Calculated properties

At the r2SCAN level, boron at an interstitial site in hexagonal ruthenium [P6<sub>3</sub>/mmc] (lowest-energy site, B coordinated by 6 Ru) shows a minimum B-Ru distance of 2.02 Å and a B offset from the nearest ideal Ru position of 1.89 Å.

At the r2SCAN level, the symmetric (221)[1-10] tilt GB (Σ = 9) in CsCl-type RuAl decorated with B interstitials (areal solute density 1.25 atoms/nm²) shows a minimum B-Ru distance of 2.06 Å, a minimum B-Al distance of 2.23 Å, a boron solute charge by Bader partitioning of -0.59 e and a GB expansion along the plane normal, referenced to the clean GB of 0.11 Å.